DFT-PBEsol predicts that the (010) surface of In2Ga2PAs3 (Cm) (10.3 Å film) has an ionization potential of 4.97 eV.
PBE0 predicts that an Y$_{2}$ScInN$_{4}$(100) slab (I4/mmm) (d$_{slab}$ = 11.9 Å) has an ionization potential of 4.33 eV.
DFT-PBEsol gives a rutile-type SiO$_{2}$(100) slab (d$_{slab}$ = 14.7 Å) an ionization potential of 8.54 eV. As measured, SiO2 (amorphous) has an ionisation energy of 9.4 eV.
HSEsol predicts that an ordered Ge$_{0.5}$Si$_{0.5}$O$_{2}$(001) slab (P2$_{1}$/c) (d$_{slab}$ = 9.4 Å) has an ionization potential of 8.50 eV.
HSE06@PBE predicts that a 2D slab of SnPb3TeSSe2 (remark: doubtful) has an ionization potential of 4.49 eV.
DFT-HSE06 predicts that the (110) surface of zinc-blende AlP (F-43m) (3.9 Å film) has an ionization potential of 6.58 eV.
HSE06@PBE gives a Na$_{5}$LiC$_{6}$(010) slab (Imm2) (d$_{slab}$ = 6.1 Å) an ionization potential of 5.58 eV.
HSE06@PBE gives the (11-20) surface of YAgSe2 (P3m1) (4.1 Å film) an ionization potential of 6.00 eV.
DFT-PBE gives an In$_{2}$Ga$_{2}$AlAs$_{5}$(11$\bar{2}$0) slab (R3m) (d$_{slab}$ = 6.3 Å) an ionization potential of 5.06 eV.
DFT-PBE gives a HfO$_{2}$(100) slab (P4$_{2}$/nmc) (d$_{slab}$ = 7.1 Å) an ionization potential of 5.82 eV.
PBE0@PBE gives a 2D form of InGaSSe (R3m) (2-layer) (remark: doubtful) an ionization potential of 6.62 eV.
RPBE predicts that an ordered Zr$_{0.5}$Ti$_{0.5}$O$_{2}$(100) slab (Pmma) (d$_{slab}$ = 5.8 Å) has an ionization potential of 6.27 eV.
DFT-PBEsol gives a ZnTa$_{2}$O$_{6}$(001) slab (C2) (d$_{slab}$ = 5.8 Å) an ionization potential of 5.98 eV.
rev-vdW-DF2 predicts that an ordered Sn$_{0.5}$Ge$_{0.5}$(10$\bar{1}$0) slab (P6$_{3}$mc) (H-capped slab of thickness 7.4 Å) has an ionization potential of 4.70 eV.
DFT-PBE predicts that the (11-20) surface of YScAlN3 (P3m1) (6.4 Å film) has an ionization potential of 3.40 eV.
DFT-HSE06 gives a 2D form of GeAsSe (Pnna) (2-layer) an ionization potential of 6.14 eV.